| Formula | Space group | System | Functional | Result |
|---|---|---|---|---|
| alpha-quartz SiO2 | - | Re-for-Si substitution (Re_Si), net charge +1, spin quantum number 1, approx. C2 local symmetry | HSE06 | summed spin population Σρ(O) 0.61 electrons; summed spin population Σρ(Re) 1.36 electrons; summed spin population Σρ(Si) 0.03 electrons |
| monoclinic ZrO2 | P21/c | W-for-Zr substitution (W_Zr), defect charge +1, electron spin 1/2, point symmetry ~C1 | PBEsol on HSE06 geometries | summed spin population Σρ(O) 0.24 electrons; summed spin population Σρ(W) 0.68 electrons; summed spin population Σρ(Zr) 0.08 electrons |
| anatase TiO2 | I41/amd | vanadium (V, which isn't a vacancy) on Ti's site, charge 0, spin 1/2, about Cs symmetry | PBEsol on HSE06 geometries | summed spin population Σρ(O) 0.00 electrons; summed spin population Σρ(Ti) 0.20 electrons; summed spin population Σρ(V) 0.79 electrons |